Computed values

At the DFT (LDA) level, rhombohedral ScRbC2O6 (space group R-3, #148) (remark: doubtful: it includes the strain energy of another functional's geometry) shows a heat of formation of -2.4 eV per atom. At the DFT-r2SCAN level, tetragonal Hf2Pb3O7 (space group I4/mmm, #139) shows a heat of formation of -2.4 eV per atom. According to DFT-PBEsol, CsRbTlInTe2 (space group Pm) has a heat of formation of -0.6 eV per atom. According to PET-OMat-S (machine-learned potential), SrNiSn2Si (space group I4mm) has a heat of formation of -0.4 eV per atom. At the BEEF-vdW level, Sc2HfN2 (space group R-3m) shows a heat of formation of -1.5 eV per atom. At the vdW-DF2 level, GaNbO4 (space group P2/c) shows a heat of formation of -2.6 eV per atom. According to BEEF-vdW, AuS2I (space group C2221) has a heat of formation of -0.1 eV per atom. At the DFT-r2SCAN level, CaSn2Se3 (space group Immm) shows a heat of formation of -1.0 eV per atom. According to SG4, rhombohedral Ga5InBAs7 (space group R3m, #160) has a heat of formation of -0.1 eV per atom. At the r²SCAN+rVV10 level, orthorhombic PbHgCu2Se2Te2 (space group Fmm2, #42) shows a heat of formation of -0.2 eV per atom. At the DFT-r2SCAN level, thortveitite-type Sc2Ge2O7 (space group C2/m, #12) shows a heat of formation of -2.8 eV per atom. At the DFT-r2SCAN level, cubic Cu3MgB (space group Pm-3m, #221) shows a heat of formation of 0.1 eV per atom. At the DFT-HSE06 level, rhombohedral AlB6N4P3 (space group R3m, #160) shows a heat of formation of -0.5 eV per atom. According to SOGGA, monoclinic GaIn2AsPSb (space group Cm, #8) has a heat of formation of -0.1 eV per atom. At the MACE-MPA-0 (machine-learned potential) level, rhombohedral SnCoNa2I6 (space group R3, #146) shows a heat of formation of -0.8 eV per atom. According to LAK, tetragonal InLaMgSr (space group P4mm, #99) has a heat of formation of -0.4 eV per atom. At the DFT-HSE06 level, tetragonal CuNiIn2 (space group P4/mmm, #123) (remark: doubtful: it includes the strain energy of another functional's geometry) shows a heat of formation of -0.1 eV per atom. According to SevenNet-l3i5 (machine-learned potential), orthorhombic BiNb3Ta2 (space group Amm2, #38) (remark: doubtful: it relaxed to a cell whose proportions differ from the given one's by over 8%) has a heat of formation of 0.2 eV per atom. According to r²SCAN+SOC, monoclinic CdAg2GeTe3Se (space group Cm, #8) (remark: doubtful: it includes the strain energy of another functional's geometry) has a heat of formation of -0.2 eV per atom. According to DFT-HSE06, Cu2In2SO3 (space group Cm) (remark: doubtful: it includes the strain energy of another functional's geometry) has a heat of formation of -1.0 eV per atom. At the r²SCAN-L level, orthorhombic MnW3 (space group Cmmm, #65) (remark: doubtful: it includes the strain energy of another functional's geometry) shows a heat of formation of 0.1 eV per atom. According to DFT-HSE06, LaSc2Al3 (space group P4/mmm) has a heat of formation of -0.5 eV per atom. At the DFT-PBEsol level, monoclinic TeO2 (space group C2, #5) shows a heat of formation of -1.0 eV per atom. In experiments on TeO2 (P41212), the formation enthalpy is -77.3 kcal/mol (298 K). At the MACE-MPA-0 (machine-learned potential) level, InSn (space group Pm-3m) shows a heat of formation of 0.0 eV per atom.